Simulation summary

hexagonal La2O3 (P-3m1), F on O's site next to Zr on La's site, charge -1, spin 1/2, on the O site with 6 La at a mean 2.73 Å, about C1 symmetry, nucleus: La with 7 O at 2.31 to 2.74 Å, 3.85 Å from the atom with the most spin / DD-PBE0 on HSE06 geometries (remark: the cell is far too small for this state; the isotropic part lacks core polarization) / isotropic HFCC for lanthanum-139: 22.9 MHz / anisotropic HF constant b of ¹³⁹La (defined by A∥ = a + 2b): -0.38 MHz